{"compound": "adsorbate-free Rh (111) facet", "system": "Ni atom (in C3NiO3; bonded to 3 C, and to 3 Rh of the surface) of the adsorbed product of the step Ni(CO)4 → Ni(CO)3* + CO*, θ = 1.01 nm⁻²", "method": "r2SCAN+rVV10", "remark": "the product may have lower forms", "smallest bonded Ni–C distance [Å]": 1.77, "longest Ni-C bond distance [Å]": 1.95, "minimum adsorbate–substrate bond length d(Ni–Rh) [Å]": 2.52, "max. Ni-Rh bond length (adsorbate-substrate) [Å]": 2.58, "height relative to the topmost heavy atom of the surface before adsorption [Å]": 2.1}